Computed values

InGa3N3Sb (Pmm2) / GGA-PBE / cell volume per atom: 16.1 Å3/atom
monoclinic YAlN2 (C2/m, #12) / PET-OMAD-S (machine-learned potential) / cell volume per atom: 13.8 Å3/atom
CuPt-type GaInAs2 / GGA-PBEsol / formation enthalpy: -0.23 eV/atom
trigonal MgZnO2 (P3m1, #156), P3m1 order with 17% unlike pairs / WC / calculated E_gap: 1.29 eV [expt.: Mg0.5Zn0.5O (alloy): band gap = 4.5 eV (film)]
tetragonal LaOBiTe2 (P4/nmm, #129) / LDA / formation enthalpy: -1.65 eV/atom
hexagonal InAlO3 (P63/mmc, #194), +2% biaxial strain in the (10-10) plane / GGA-PBE / cell volume per atom: 11.5 Å3/atom
trigonal InGaS2 (P-3m1, #164), -1.5% biaxial strain in the (0001) plane / PET-OMAD-S+D3(BJ) (machine-learned potential) / cell volume per atom: 22.0 Å3/atom
rock-salt sodium fluoride / PBE+D4 / Poisson's ratio (Hill): 0.233 / longitudinal wave velocity of the polycrystalline aggregate: 5.723 km/s / speed of sound (shear waves, polycrystal): 3.379 km/s / elastic-constant Debye temperature T_D: 476.9 K [expt.: Poisson's ratio = 0.236 (NaCl structure, polycrystal, 298 K, Voigt-Reuss-Hill average of single-crystal constants, from single-crystal elastic constants), longitudinal speed of sound = 5.66 km/s (rock salt, polycrystal), transverse speed of sound = 3.34 km/s (rock salt, polycrystal), Debye temperature = 473 K (298 K, from elastic constants)]